DFT results

| formula | system | method | result |
|---|---|---|---|
| IM2 (aqueous Ge–O cleavage by HF2⁻, Ge(OH)-OGeOH cluster model of GeO) | 3 further explicit waters, etchant at 1 mol/L, associative path; at this point: adduct | ωB97M-V/SMD//B3LYP-D4 | Wiberg bond index of the Ge–O bond to the leaving group 0.48; intrinsic atomic orbital (IAO) charge on the Ge center 0.88 e; IAO partial charge of the leaving oxygen atom -0.76 e; Ge-F Wiberg bond order (new bond) 0.52 |
| the first transition state in the aqueous cleavage of the Ge-O bond of Ge(OGeH3)2(OH)-OGeH3 (a cluster model of GeO2) by HCl | 3 further explicit waters, etchant at 1 mol/L, its parts already together, associative path; at this point: Ge-Cl forms and H transfer | ωB97M-V/SMD//B3LYP-D4 | Wiberg bond index of the Ge–O bond to the leaving group 0.73; intrinsic atomic orbital (IAO) charge on the Ge center 1.62 e; IAO partial charge of the leaving oxygen atom -0.91 e; forming-bond Ge–Cl Wiberg index 0.43 |
| third transition state in the aqueous cleavage of the Ge-O bond of GeF3-OSi(OH)3 (a cluster model of a silicate of Ge) by acid hydrolysis with H3O⁺ | 3 further explicit waters, etchant at 1 mol/L, associative path; at this point: H transfer | ωB97M-V/SMD//B3LYP-D4 | Wiberg bond index of the Ge–O bond to the leaving group 0.46; intrinsic atomic orbital (IAO) charge on the Ge center 1.85 e; IAO partial charge of the leaving oxygen atom -0.88 e |
| the second transition state in the aqueous cleavage of the Ge-O bond of Ge(OH)3-OGe(OH)3 (a cluster model of GeO2) by F⁻ | 1 further explicit water, etchant at 1 mol/L, associative path; at this point: Ge-O breaks | ωB97M-V/SMD//B3LYP-D4 | Wiberg bond index of the Ge–O bond to the leaving group 0.10; intrinsic atomic orbital (IAO) charge on the Ge center 1.80 e; IAO partial charge of the leaving oxygen atom -1.01 e |
| the second intermediate in the aqueous cleavage of the Ge-O bond of Ge(OH)3-OGe(OH)3 (a cluster model of GeO2) by acid hydrolysis with H3O⁺ | 4 further explicit waters, etchant at 1 mol/L, associative path; at this point: adduct | ωB97M-V/SMD//B3LYP-D4 | Wiberg bond index of the Ge–O bond to the leaving group 0.42; intrinsic atomic orbital (IAO) charge on the Ge center 1.76 e; IAO partial charge of the leaving oxygen atom -0.79 e |